DFT results

[r2SCAN+rVV10//rev-vdW-DF2] the reaction Mo((CH3)3CN)2Cl2* → Mo((CH3)3CN)Cl2* + (CH3)3CN* on Mo(110) precovered with 5.7 CH3 per nm², 1.75 nm² cell (remark: the same calculation in rev-vdW-DF2 missed its lab check on clean surfaces' barriers; the barrier may be too high, as the path starts above the reactants' lowest state): saddle-point energy with respect to the gaseous reactant = -2.05 eV, ΔE_a,app (covered − clean), with gas-phase reference states = 3.61 eV
[r2SCAN+rVV10//rev-vdW-DF2] Ru(dmbd)(CO)3(ads) → Ru(CH3C(CH)C(CH2)CH3)(CO)3(ads) + H(ads) on Ru(10-15) bearing 5.9 CO per square nanometre, 1.69 nm² cell, dmbd: 2,3-dimethylbutadiene (remark: the same calculation in rev-vdW-DF2 missed its lab check on clean surfaces' barriers; any barrier to entering the layer is left out): saddle-point energy with respect to the gaseous reactant = -4.41 eV